First-principles data

| Formula | Space group | System | Functional | Nearest-neighbor Cl-Al distance (charge state +2) [Å] | Cl off-site displacement, q = +2 [Å] | Nearest-neighbor Cl-Al distance (charge state 0) [Å] | Cl off-site displacement, q = 0 [Å] |
|---|---|---|---|---|---|---|---|
| InAlP2 | P-4m2 | Cl on P's site | DFT (r2SCAN) | 2.55 | 0.08 | 2.34 | 0.99 |